## ferroelectric orthorhombic hafnia, La-for-Hf substitution, charge +2, spin 3/2, about C1 symmetry, nucleus: La with 8 O at 2.28 to 2.95 Å, part of the defect, 4.67 Å from the atom with the most spin
r2SCAN on HSE06 geometries results
remark: a lower, rearranged state exists; the ground state is unsure; the defect's images may have set the spin's place; the electron may be partly the host's own; the isotropic part lacks core polarization
isotropic ¹³⁹La hyperfine coupling a: 51.9 MHz
axial ¹³⁹La hyperfine coupling b (A∥ = a + 2b): 14.4 MHz

## the reaction AlH3(N(CH3)3)* → AlH2(N(CH3)3)* + H* on Ir(111) precovered with 6.8 Cl per nm², 1.03 nm² cell
rev-vdW-DF2 results
remark: this method missed its lab check on clean surfaces' barriers; the saddle has no imaginary mode on a rigid slab
energy of the transition state relative to the gas-phase reactant: -4.59 eV

## one adsorbed Al atom on an Rh(100) substrate
PBEsol results
remark: the same calculation in r2SCAN+rVV10 missed its lab check on metal adatoms
adsorption energy from the free atom (negative if bound): -5.497 eV

## α-cristobalite SiO2(101) with 4.9 single silanols per nm², band of the Hf-O stretch of O bonded to C and Hf (mixed with the Hf-C stretch of CH3 bonded to Hf; one mode per cell) at the reacting site after the step O-H* + Hf(MeCp)2Me(OMe) → O-Hf(MeCp)Me(OMe)* + MeCpH, 1.6 nm² cell
r2SCAN+rVV10 results
remark: the product may have lower forms
mean length of the stretching bonds: 1.949 Å
Cartesian force constant between the bond's two atoms (along the bond): 19.6 eV/Å²
share of the named motion in the band: 61 %

## AlN (aluminum nitride), Ca-for-Al substitution adjacent to a Li-for-Al substitution, charge-state-specific ground-state geometry
HSE06 results
remark: the pair may not be bound; not checked against measurements
relaxation volume (charge -3, Fermi level at the valence band top): 16.2 Å³
relaxation volume (charge -3, Fermi level at the conduction band bottom): -4.7 Å³
slope of the formation energy with tensile biaxial strain in the (001) plane (charge -3, Fermi level at the valence band top): -742 meV/%
slope of the formation energy with tensile strain under uniaxial stress along [100] (charge -3, Fermi level at the valence band top, minimum over orientations): -265 meV/%
slope of the formation energy with tensile strain under uniaxial stress along [100] (charge -3, Fermi level at the valence band top, maximum over orientations): -262 meV/%

## B-doped InP (F-43m, 3.1×10²⁰ cm⁻³, 1.56% of In sites substituted), neutral dopant repeated periodically, cell clamped at the dopant-free r2SCAN+rVV10 lattice, SO coupling ignored
TASK on r2SCAN geometries results
remark: the same calculation in HSE06 missed its lab check
calculated change in the band gap on doping (between the host-like band edges): -0.138 eV

## single Al adatom at a B-type step on Al(111) with 50% Ge in the edge row, at every other site
r2SCAN+rVV10 results
remark: the adatom is metastable, as it's lower once it enters or rearranges the surface; the added element's arrangement is assumed
distance to the nearest Al atom (at the step's foot): 2.68 Å
magnitude of its Hirshfeld spin moment (at the step's foot): 0.00 μB

## HfSiO4 (hafnium silicate) (I41/amd), B-for-Si substitution adjacent to a Ti-for-Hf substitution, charge -1, atom: O with 1 B at 1.52 Å, 1 Ti at 2.00 Å and 1 Hf at 2.15 Å, 1.5 Å from the defect
PBEsol ΔSCF on r2SCAN geometries results
remark: such values missed their lab check
core-level O 1s binding-energy shift (relative to the perfect crystal): -0.80 eV

## bare Mo(110), band of the rock of CH3 bonded to O (2 modes per cell) at the reacting site before the step OMe* → O* + CH3* (earlier: OMe is adsorbed alone), 1.1 nm² cell
rev-vdW-DF2 results
remark: not checked against measurements
infrared intensity (per cell, field normal to the surface): 0.1 km/mol

## wet-etch step in which aqueous HF2⁻ and NH4⁺ together break the Si-O bond of the SiO2 model Si(OSiH3)(OH)2-OH, 3 additional explicit water molecules, 1 M preassociated etchant, associative pathway
ωB97M-V/C-PCM//B3LYP-D4 results
remark: this method missed its lab check; the vibrations don't confirm a saddle
Gibbs energy of the second transition state relative to the separated reactants (H transfer, 25 °C): 29.9 kJ/mol

## gas-phase protolysis Hf(N(CH3)2)3Cp + HCOOH → Hf(N(CH3)2)3(HCOO) + CpH
ωB97M-V//ωB97X-D3(BJ) results
remark: this method missed its lab check on activation energies; part of the path wasn't followed, so the barrier may be higher
activation enthalpy at 298 K (from separated reactants, singlet path): 51.1 kJ/mol

## bare β-Si3N4 (10-10) surface, W atom (in F4W; bonded to 4 F, and to 2 N of the surface) of reacted WF6 (split into F4W (on N) and 2 × F (on Si)), θ = 0.76 nm⁻²
r2SCAN ΔSCF on r2SCAN+rVV10 geometries results
remark: its lab check passed, but had no case like this; its calibration, in a metal, may not carry over; other products may be lower; less sure, as electrons probably drifted into a level that the hole pulls down; less sure for a transition metal in a compound
core-level W 4f7/2 binding energy (from the vacuum level of the adsorbate-free surface, calibrated to one measured line): 41.78 eV

## bare Si(100), with buckled dimers (p(2×2)), C atom (bonded to H and 2 C, and to Si of the surface) of intact adsorbed Pt(MeCp)Me3, coverage 0.85 per nm²
PBEsol ΔSCF on r2SCAN+rVV10 geometries results
remark: not checked against measurements; partly dissociated, with a bond stretched by over 18%; at best metastable, as a reacted form is lower
core-level C 1s binding-energy shift (relative to C bonded to H, 2 C and Pt in gaseous Pt(MeCp)Me3, 1.41, 1.43 and 2.33 Å from its heavy neighbours): -0.90 eV

## clean Ge(100)-p(2×2) with buckled dimers, Si atom (in Cl5Si2; bonded to 2 Cl and Si, and to Ge of the surface) of reacted Si2Cl6 (split into Cl5Si2 (on Ge) and Cl (on Ge)), θ = 0.78 nm⁻²
r2SCAN ΔSCF on r2SCAN+rVV10 geometries results
remark: its lab check passed, but had no case like this; other products may be lower
core-level Si 2p3/2 binding energy (from the vacuum level of the adsorbate-free surface, calibrated to one measured line): 106.41 eV

## amorphous InGaZnO_x (In/Ga/Zn molar ratio 3/2/1), O atom (bonded to 2 Ga and 1 Zn; to 2 Ga and 2 Zn without the defect; 3.66 Å from the defect) at interstitial H (charge -1; as a hydroxyl; nearest metals Ga at 2.4 Å, In at 2.8 Å, Zn at 2.9 Å, Zn at 3.0 Å and Ga at 3.6 Å)
HSE06 on r2SCAN geometries results
remark: such values missed their lab check; a learned potential made the glass; it may ionize in a larger cell; metals trap two of the electrons, and in HSE06 such forms are almost never as stable as charge +1; includes a lasting rearrangement of the glass; the sign means little, as η is near 1
quadrupole coupling C_Q of ¹⁷O: 3.87 MHz

## InAlP2 (P-4m2) with Cd on 12.5% of the Al sites (1.4×10²¹ cm⁻³), ordered alloy, periodic array of neutral dopants, at the undoped r2SCAN lattice, no spin-orbit coupling
HSE06 on r2SCAN geometries results
remark: not checked against measurements
shift of the valence band edge on doping (aligned at the host's cores): 0.108 eV
spectral weight kept by the valence band edge: 92 %
share of the valence band edge on Cd: 2.9 %
shift of the conduction band edge on doping (aligned at the host's cores): 0.094 eV
spectral weight kept by the conduction band edge: 96 %
share of the conduction band edge on Cd: 2.2 %

## adsorbate-free rutile-type GeO2(110), ordered monolayer of C6H6O (R-OH → RO* + H*, R = phenyl, H* on a surface anion), surface density 4.2 molecules per nm², 3 in each cell
BEEF-vdW on rev-vdW-DF2 geometries results
remark: this kind of calculation missed its lab check; sensitive to the slab's thickness; such changes were mostly too negative; protons moved, so the layer isn't quite the equation's product
change in work function on coating (the step in the vacuum level, with no band bending): -1.54 eV

## 4H-SiC (P63mc), Ti on Si's site next to interstitial N, in its lowest form at each charge
HSE06 results
remark: not checked against measurements
change in formation energy at a hydrostatic volume change of -1.5% (charge 0): 324 meV
change in formation energy at a hydrostatic volume change of +1.5% (charge 0): -315 meV
change in formation energy at +2% biaxial strain in the (001) plane (charge 0): -1040 meV
change in formation energy at -1% strain under uniaxial stress along [100] in the most favourable orientation (charge 0): 92 meV
change in formation energy at +1% strain under uniaxial stress along [100] in the most favourable orientation (charge 0): -269 meV

## amorphous InGaZnO4 surface with 6.9 OH groups per nm², band of the symmetric C-H stretch of CH3 bonded to Si (the higher in wavenumber of 2 such; one mode per cell) at the reacting site after the step O-H* + O-SiMe2(NMe2)* → (O)2SiMe2* + HNMe2 (earlier: SiMe2(NMe2)2 binds at O-H and loses NMe2 as HNMe2), simulation cell of 1.2 nm²
rev-vdW-DF2 results
remark: such values missed their lab check in r2SCAN+rVV10; one small patch, and a learned potential made the glass; the product may have lower forms
harmonic wavenumber: 2937 cm-1

## amorphous InGaZnO_x (In/Ga/Zn molar ratio 5/1/3), Ga atom (bonded to 4 O; 2.71 Å from the defect) at interstitial H (charge -1; as a hydroxyl; nearest metals In at 2.5 Å, In at 2.6 Å, In at 2.6 Å, Ga at 2.7 Å and Zn at 3.0 Å)
r2SCAN results
remark: such values missed their lab check; a learned potential made the glass; it may ionize in a larger cell; metals trap two of the electrons, and in HSE06 such forms are almost never as stable as charge +1
quadrupole coupling C_Q of ⁷¹Ga: 12.1 MHz
field-gradient asymmetry η: 0.73

## single Fe adatom on bare CoSi2(111), ending in a Si-Co-Si trilayer
transition-state theory on rev-vdW-DF2 with r2SCAN+rVV10's prefactor results
remark: the same calculation in r2SCAN+rVV10 missed its lab check on barriers
rate per path of hopping in the easiest direction (25 °C): 5.5e-17 s⁻¹
rate per path of hopping in the easiest direction (100 °C): 4.1e-11 s⁻¹
rate per path of hopping in the easiest direction (250 °C): 0.00020 s⁻¹
rate per path of hopping in the easiest direction (400 °C): 1.0 s⁻¹

## TiSi2 (titanium disilicide) (Cmcm), Co_i diffusion, b > c > a
r2SCAN results
remark: not checked against measurements
migration barrier (along [100]): 3.84 eV
upper bound on the migration barrier (within the (010) plane): 3.94 eV
upper bound on the migration barrier (in all three dimensions): 3.96 eV
solution energy at the highest saddle (against bulk Co): 3.56 eV

## baddeleyite (zirconium dioxide), Tc-for-Zr substitution, charge -3, spin 1, about C1 symmetry, nucleus: Zr with 7 O at 2.13 to 2.30 Å and 1 Tc at 2.71 Å, 2.71 Å from the atom with the most spin
PBEsol on HSE06 geometries results
remark: hardly checked against measurements for such a metal; this charge is never the stable one; the ground state is unsure; the isotropic part lacks core polarization
axial ⁹¹Zr hyperfine coupling b (A∥ = a + 2b): 1.07 MHz

## bare Cu(111), reaction F* + SiF3* → SiF4 (ligand's removal by a reducing agent's fragment; following SiF4 → SiF3* + F*; the grafted Si is bonded to two Cu of the surface), 0.88 nm² cell
r2SCAN+rVV10 results
remark: not checked against measurements
activation barrier: 0.34 eV
reverse barrier (from the adsorbed products): 0.17 eV